First-principles data

Q: What does r2SCAN give for CNb2S in P-3m1 (nonmagnetic calculation)?
A: The computed E_gap is 0.00 eV.
As measured, CNb2S (P63/mmc) has a band gap of 0 eV (a metal, no gap).

Q: What does r2SCAN give for CuIrTi6 in P4mm?
A: The computed E_gap is 0.00 eV.

Task: estimate the r²SCAN+rVV10 result for IrO2 in P42/mnm.
Answer: computed E_gap 0.00 eV
Measurements on it find a band gap of 0 eV (rutile, metallic, no gap).

Q: What does HSE06 give for Ag2BeSiO4 in I-4?
A: The computed E_gap is 2.65 eV.